- F-adsorbed GaAs(110) (θ = 3.0 F/nm², initially adsorbate-free surface), surface area of 1.35 nm² per cell: r²SCAN+rVV10 (remark: a rebuilt layer, which a real surface needn't reach; from a provisional projection) bond-averaged ICOHP before surface treatment for the retained back bonds to arsenic of a raised surface gallium atom binding 2 added F -5.55 eV, avg. intact Ga-As back-bond ICOHP (after modification, lifted surface Ga bonded to 2 added F) -5.05 eV